Q: What does r2SCAN meta-GGA give for Mn5Ir (space group Amm2)?
A: The DOS near EF (about ±0.2 eV) is 1.130 states/eV per atom.

Q: What does DFT (PBEsol) give for InB₄Sb₅ (space group Imm2, No. 44)?
A: The theoretical band-gap energy is 0.00 eV.

Task: estimate the B1WC result for CeLi₃Sb₂ (space group P3̄m1, No. 164) (strained +3.6% in shear between [112̄0] and [11̄00]).
Answer: magnetization M 0.17 μ_B/atom

Q: What does DFT (PBEsol) give for CuGeBi₂ (space group I4̄2d, No. 122)?
A: The formation energy from the elements is 0.29 eV/atom.

Q: What does r2SCAN meta-GGA give for V₂HfN₃ (space group P2₁/m, No. 11) (constrained to the HfTi₂N₃ lattice)?
A: The DOS near EF (about ±0.4 eV) is 0.454 states/eV per atom.

Q: What does WC give for Tl₂BaSe₂O₈ (space group R3̄m, No. 166) (strained +5.4% in shear between [0001] and [112̄0])?
A: The theoretical band-gap energy is 3.73 eV.

Task: estimate the WC result for Zn₅Cu (space group Cmmm, No. 65).
Answer: DOS near EF (about ±0.2 eV) 0.288 states/eV per atom

Task: estimate the PET-MAD-S 1.6 (machine-learned potential) result for Pd.
Answer: Debye temperature from elastic constants 249.1 K
As measured, it has a Debye temperature of 283 K (calorimetric, low-temperature specific heat).

Q: What does TASK give for AlBN₂ (space group R3m, No. 160) (constrained to the GaBN₂ lattice) (remark: doubtful)?
A: The direction-averaged hole mass mh (harmonic mean) is 0.623 mₑ.

Q: What does DFT (PBEsol) give for RbMg2Zn2As3 (space group P-4m2)?
A: The V/N is 23.5 Å³/atom.

Q: What does r2SCAN meta-GGA give for Nb₅BaO₈ (space group P4/m, No. 83) ((001) biaxial strain, ε = +1.5%)?
A: The V/N is 13.2 Å³/atom.

Task: estimate the PET-OMat-S (machine-learned potential) result for NiPt₂La₃Mg₃ (space group P6̄2m, No. 189) (remark: without LO-TO splitting).
Answer: highest optical phonon frequency at Γ 249 cm^-1

Task: estimate the AM05 result for PbAu₂ (space group Fm3̄m, No. 225).
Answer: theoretical band-gap energy 0.00 eV
Measurements on PbAu2 (Fd-3m) find a band gap of 0 eV (a metal, no gap).

Task: estimate the r2SCAN+SOC result for Ga₃In₄N₆Sb (space group R3m, No. 160) (remark: doubtful: it includes the strain energy of another functional's geometry).
Answer: formation energy from the elements -0.07 eV/atom

Task: estimate the WC result for Ti3SbO2 (space group P-3m1).
Answer: DOS near EF (about ±0.2 eV) 0.834 states/eV per atom

Task: estimate the mBEEF result for VAl4 (space group Im-3m).
Answer: V/N 19.6 Å³/atom